An O atom (bonded to 2 In and 2 Zn at 1.99 to 2.19 Å) in amorphous In-Ga-Zn oxide (In:Ga:Zn = 5:1:6) (defect-free, quenched sample 3) was studied in LAK on r2SCAN geometries (remark: such values missed their lab check; a learned potential made the glass; the sign means little, as η is near 1), where its C_Q(¹⁷O) equals 3.04 MHz. The Pt_{Ti} defect in titanium silicide (TiSi2) in No. 70 (a < b < c axis setting) was studied in RPBE (remark: not checked against measurements), where its formation energy above that of the most favorable Pt site, at the Ti-rich extreme where the formation energy of a native defect falls to zero equals 1.34 eV, its formation energy above that of the most favorable Pt site, at the Si-rich extreme where the formation energy of a native defect falls to zero equals 0.00 eV and its ΔEf relative to the most stable Pt site (midpoint chemical potentials) equals 0.00 eV. The Ga_{Si}-H_{i} complex in low quartz (SiO2) (charge +1, spin 1/2, about C1 symmetry, nucleus: Ga with 4 O at 1.74 to 1.92 Å, part of the defect, 1.91 Å from the atom with the most spin) was studied in DD-PBE0 on HSE06 geometries (remark: HSE06, which gave the structure, may spread the hole too far), where its ⁶⁹Ga quadrupole coupling constant equals -60.3 MHz and its integrated spin magnetization in the atom's Voronoi volume equals -0.006 electrons. Within scalar-relativistic CCSD(T), an isolated neutral Ne–Al atom pair (zero of energy at infinitely separated atoms, lowest electronic state obtained) (remark: not checked against measurements) is found to have a pair interaction energy at an interatomic distance of 0.4 Å of 634.2 eV, a pair interaction energy at an interatomic distance of 0.45 Å of 466.3 eV, a pair interaction energy at an interatomic distance of 0.5 Å of 354.7 eV, a pair interaction energy at an interatomic distance of 0.6 Å of 226.3 eV, a pair interaction energy at an interatomic distance of 0.7 Å of 149.3 eV and a pair interaction energy at an interatomic distance of 0.8 Å of 88.36 eV. Rh on Zr's site in monoclinic ZrO2 in P21/c was studied in r²SCAN (remark: the spin is unsure), where its unpaired electron number in the q = +4 state equals 3, its unpaired electron number in the q = +2 state equals 3, its unpaired electron number in the q = +1 state equals 2, its unpaired electron number in the q = 0 state equals 1, its unpaired electron number in the q = -1 state equals 0.0 and its unpaired electron number in the q = -3 state equals 0.0. a parallel bilayer of HfSe2 in AbC BcA stacking (sites lettered from the bottom, anions in capitals) was studied in HSE06 on r2SCAN+rVV10 geometries (remark: not checked against measurements), where its vacuum-aligned VBM at Γ (upper-side vacuum) equals -6.061 eV, its contribution of layer 1 from the bottom to the valence band maximum equals 50 %, its contribution of layer 2 from the bottom to the valence band maximum equals 50 %, its conduction band minimum at M relative to the top vacuum level equals -4.906 eV, its contribution of layer 1 from the bottom to the conduction band minimum equals 50 % and its contribution of layer 2 from the bottom to the conduction band minimum equals 50 %. H on O's site in a stack of orthorhombic Hf0.5Zr0.5O2 between W(001) electrodes with 6.0 more O per nm² (1.2 Å from the terminating plane of the electrode at interface 1, local bonding 1 W + 2 Zr, density per area 7.5×10¹³ cm⁻²) was studied in HSE06 (remark: one site in one model; the defect moves or rebonds away from this site; includes another atom's leaving its site; includes a wider rearrangement of the stack; not checked against measurements), where its formation energy at the metal gate Fermi level, chemical potentials from H2 and O2 molecules equals 3.22 eV. C2H6 adsorbed on bare RuAl(110) (coverage 1.00 per nm², intact) was studied in r2SCAN+rVV10, where its total Bader charge summed over the adsorbate atoms, net of nuclear charge equals -0.01 e and its change in work function on adsorption (ΔΦ) equals -0.48 eV. Within PBE0-D3(BJ)/SMD//B3LYP-D4, HF-mediated Si–O bond scission in the SiO2 model cluster SiF3-OSi(OH)2F in water (extra explicit waters: 3, etchant: 1 M, mechanism: associative) (remark: this method missed its lab check) is found to have a ΔG‡(25 °C, largest rise from reactants or any earlier minimum) of 25.5 kJ mol⁻¹ and a common logarithm of the transition-state theory (TST) rate per bond per second in 1 molar etchant at 25 °C of 8.3. Within rev-vdW-DF2//r2SCAN+rVV10, the reaction [C4H10N]H* + HfCp(NMe2)3 → [C4H10N]Hf(C5H5)(NMe2)2* + HNMe2 (HfCp(NMe2)3 = (cyclopentadienyl)tris(dimethylamido)hafnium) at a full inhibitor layer of butylamine (bound by BuNH2 → C4H11N*; 1.7 per nm²) on NH2/NH-terminated amorphous Si3N4 (4.3 NH2/nm², 4.3 NH/nm²) (in-plane cell area 1.16 nm²) (remark: not checked against measurements; an unconfirmed saddle; its edge-sharing tetrahedra may be unusually reactive; one patch of a glass that a learned potential made; other bonds change too; the slab has a lower form) is found to have a TS energy relative to separated reactants of 0.12 eV and a transition-state energy relative to the adsorbed state of 1.06 eV. The Hg_{Ga} defect in indium gallium zinc oxide (InGaZnO4) in No. 10 (Ga and Zn ordered in rows, charge 0, spin 1/2, about Cs symmetry, nucleus: Ga with 5 O at 1.90 to 2.02 Å, 1.93 Å from the atom with the most spin) was studied in HSE06 (remark: the isotropic part lacks core polarization), where its ⁶⁹Ga isotropic hyperfine coupling equals -43.1 MHz and its b(⁶⁹Ga) (axial hf term, A∥ = a + 2b) equals -0.40 MHz. Within optB88-vdW//rev-vdW-DF2, CH3N(CH3)CHCHN(CH3)CH3 adsorbate on Ni-terminated δ-Ni2Si(100) (lattice axes b < a < c) (remark: the same calculation in rev-vdW-DF2 missed its lab check on binding energies) is found to have a free energy of adsorption with harmonic vibrational contributions at 200 °C and 10 Pa of -0.96 eV, a free energy of adsorption with harmonic vibrational contributions at 300 °C and 10 Pa of -0.66 eV and a free energy of adsorption with harmonic vibrational contributions at 400 °C and 10 Pa of -0.37 eV.